DFT results

Crystal & Symmetry & System & Method & Remark & Result & measured \\
\hline
AlPSe$_4$ & I-4 & - & PBEsol & - & average electron effective mass 0.53 m0 & - \\
chalcopyrite copper thiogallate & I-42d & - & HSE06 & - & cell length a 5.365 Å; lattice constant c 10.53 Å; density ρ 4.324 g/cc; mean nearest-neighbour distance 2.301 Å; mean bond length at the Ga site for 4-fold coordination 2.293 Å & a = 5.36 Å (298 K), density 4.29 g/cm³ (chalcopyrite) \\
In$_4$Ga$_2$Sb$_3$As$_3$ & P3m1 & - & vdW-DF3-opt2 & - & calculated bandgap 0.00 eV & - \\
TiNb$_2$N (titanium niobium nitride) & P4/nmm & - & r2SCAN & - & minimum optical phonon frequency ω$_{min}$ at the Γ point (imaginary modes negative) 84.87 cm^-1 & - \\
palladium monotelluride & Cmcm & - & PBEsol & - & electronic DOS in a window of about ±0.4 eV centered on the Fermi energy 0.510 states/eV per atom & - \\
B2 RhAl & Pm-3m & - & PBEsol & - & electronic DOS in a window of about ±0.4 eV centered on the Fermi energy 0.333 states/eV per atom & - \\
chalcopyrite silver thioaluminate & I-42d & - & PET-OMAD-S (machine-learned potential) & - & average lattice thermal conductivity at room temperature 1.184 W/m·K; in-plane (⊥ c) lattice thermal conductivity at room temperature 1.175 W/m·K; lattice thermal conductivity κ$_L$ along c at room temperature 1.200 W/m·K; κ$_l$,avg (300 K, no isotope scattering) 1.188 W/m·K & - \\
ordered Zn$_{0.25}$Cd$_{0.75}$S$_{0.25}$Se$_{0.5}$Te$_{0.25}$ & Cm & +2% strain applied along the [010] axis & Stillinger-Weber (force field) & without LO-TO splitting & highest phonon wavenumber at q = 0 (without LO–TO splitting) 397 cm^-1 & - \\
Ga2NAs & P3m1 & - & r2SCAN & - & cell length a 3.598 Å; lattice constant c 11.89 Å; density ρ 5.692 g/cc; mean nearest-neighbour distance 2.112 Å; distance from nitrogen to the closest atom in its first coordination shell 1.939 Å; longest N bond length in the first coordination shell 2.139 Å & - \\
In$_2$GaP$_3$ (indium gallium phosphide) & I-4m2 & at 2 gigapascals & r2SCAN & without LO-TO splitting & highest phonon wavenumber at q = 0 (without LO–TO splitting) 360 cm^-1 & - \\
RbZnInBr6 & P312 & - & optPBE-vdW & - & mean atomic volume 35.2 A^3/atom & - \\
AlBN$_2$ & R3m & +1% isotropic strain within the (0001) plane & PET-MAD-S 1.6 (machine-learned potential) & - & mean atomic volume 8.3 A^3/atom & - \\
PtSnSeS$_2$ & C2/m & -0.75% isotropic strain within the (010) plane & r²SCAN+rVV10 & - & total energy per atom referenced to zero strain 0.393 meV/atom; mean in-plane normal stress in the tension-positive convention -0.348 GPa & - \\
scandium orthovanadate & Cmcm & - & TPSS & doubtful: it includes the strain energy of another functional's geometry & formation energy per atom -2.85 eV per atom & - \\
LaIrGe$_2$Sn & I4mm & - & rev-vdW-DF2 & - & compression modulus 92 GPa & - \\
ordered Mg$_{0.75}$Zn$_{0.25}$O & P4/mmm & -4.5% strain applied along the [100] axis & r2SCAN & - & total energy per atom referenced to zero strain 20.15 meV/atom; uniaxial tensile stress (negative in compression) -15.71 GPa & - \\